Simulation summary

Crystal; Symmetry; System; Theory; Remark; Result
Ni2InSn2; Pmmn; -; HSE; doubtful; mean density of states in a window of roughly ±0.2 eV centred on E_F 0.247 states/eV per atom
Y2Pd3ZnSi4; P-4m2; Ni-for-Pd substitution (5-fold site), substituted fraction x = 1/12; HSE; -; mean density of states in a window of roughly ±0.4 eV centred on E_F 0.272 states/eV per atom
VSe2; P63/mmc; -; PET-OMat-S (machine-learned potential); doubtful: it includes the strain energy of another functional's geometry; ΔH_f -0.69 eV atom⁻¹
Ba8Pt3S; R-3m; Sr-for-Ba substitution (next to 2 Pt and 1 S), 12.5% Sr substitution; optB88-vdW; -; mean density of states in a window of roughly ±0.4 eV centred on E_F 0.668 states/eV per atom
PdAuIn2; P-3m1; -; GGA-PBEsol; -; average volume per atom 20.8 Å^3/atom
FePtNi2 (100); I-4m2; film thickness 3.6 Å; r²SCAN; -; total magnetic moment per atom 1.33 Bohr magnetons per atom
GaAsS3Se; P1; neutral As vacancy, relative to the pure elements, supercell of 36 atoms; GGA-PBEsol; -; formation enthalpy 1.60 eV
Mn5Si3-type Zr5Si3; -; In-for-Si substitution, substituted fraction x = 1/12; GGA-PBEsol; -; energy of substitution 1.84 eV
La2AgIn3; P3m1; (11-20) surface, 7.3 Å film; GGA-PBEsol; -; work function φ 3.67 eV
Mg2ZnBN3; P63/mmc; Al-for-Zn substitution, substituted fraction x = 1/6; GGA-PBEsol; -; energy of substitution -0.69 eV
Ru2ZnO6; P42/mnm; Mo substituting for Ru, 1 in 8; PET-MAD-S 1.6 (machine-learned potential); -; energy of substitution -3.95 eV
BeTlBr3; C2/m; -; GW (G₀W₀@r²SCAN); -; theoretical electronic band gap 5.60 eV
FeCo4Ni7 (001); P-1; film thickness 12.0 Å; GGA-PBEsol; -; E_surf 2.44 J/m²
ceria (CeO2); Fm-3m; Ge substituting for O, 1 in 32; MGGAC; -; "net magnetic moment of the simulation cell (spin only) 3.997 Bohr magnetons; largest local magnetic moment (spin contribution) 0.363 Bohr magnetons"
TiNb2Ga2; P4/mbm; Zr-for-Ti substitution, substituted fraction x = 1/6; HSE; -; mean density of states in a window of roughly ±0.4 eV centred on E_F 0.549 states/eV per atom
TiVInC; P63mc; neutral interstitial Ti, relative to the pure elements, supercell of 32 atoms; DFT-LDA; doubtful: it includes the strain energy of another functional's geometry; formation enthalpy 4.31 eV
NbCo2; Fd-3m; Fe-for-Nb substitution, substituted fraction x = 1/8; GGA-PBEsol; -; "mean density of states in a window of roughly ±0.4 eV centred on E_F 1.476 states/eV per atom; spin polarization near E_F -13.85 %; largest local magnetic moment (spin contribution) 2.307 Bohr magnetons"
CsHO (110); Pnma; film thickness 9.2 Å; WC; doubtful; theoretical electronic band gap 3.49 eV
Pb8S5Se3; Pmm2; neutral interstitial Se, supercell size: 32 atoms; r²SCAN; -; maximum host-atom displacement 1.122 Å
RhCo5Ni2 (100); Pmmn; film thickness 4.0 Å; HSE; doubtful: the cells may be in different spin or electronic states, so their differences needn't come from the stated change; "mean density of states in a window of roughly ±0.2 eV centred on E_F 0.280 states/eV per atom; spin polarization near E_F -25.79 %; largest local magnetic moment (spin contribution) 2.175 Bohr magnetons"
Hf5PtZn4 (101); P4/mmm; film thickness 6.5 Å; PET-OMat-S (machine-learned potential); -; E_surf 1.58 J/m²
Hg5Zn2Te7; F222; Al-for-Hg substitution (site 1 of 3), substituted fraction x = 1/10; GGA-PBEsol; doubtful: it relaxed to a cell whose proportions differ from the given one's by over 8%; energy of substitution -0.01 eV
Nb5Ni; Cmmm; (100) surface, 9.1 Å film; GGA-PBEsol; -; E_surf 2.35 J/m²
RbMoPO5Cl (100); P4/nmm; film thickness 9.7 Å; SOGGA; -; theoretical electronic band gap 0.38 eV
FePtNi4; P2/m; -; rev-vdW-DF2; -; total magnetic moment per atom 0.98 Bohr magnetons per atom
NbMo3; Immm; -; PET-OMAD-S (machine-learned potential); -; bulk modulus K 234 GPa
Sr4HgPb2 (0001); R-3m; film thickness 9.2 Å; rev-vdW-DF2; -; theoretical electronic band gap 0.22 eV
Pd8Bi3P; Cm; -; GGA-PBEsol; doubtful: the cell and its end members may not have kept one structure; mixing energy relative to Pd2P and Pd2Bi in the Cmc21 structure -13.80 meV atom⁻¹
Ti2Ag; I4/mmm; Na-for-Ti substitution, substituted fraction x = 1/18; MACE-MPA-0 (machine-learned potential); -; energy of substitution 2.23 eV
WMo3S8; P-6m2; neutral S vacancy (site 4 of 4), 48-atom cell, from the pure elements; r²SCAN+D3(BJ); -; formation enthalpy 3.37 eV
HfGe; Fm-3m; Al-for-Ge substitution, substituted fraction x = 1/16; MACE-MPA-0 (machine-learned potential); -; energy of substitution 1.45 eV
Zr3N2; R3m; -; GGA-PBEsol; -; mean density of states in a window of roughly ±0.4 eV centred on E_F 0.655 states/eV per atom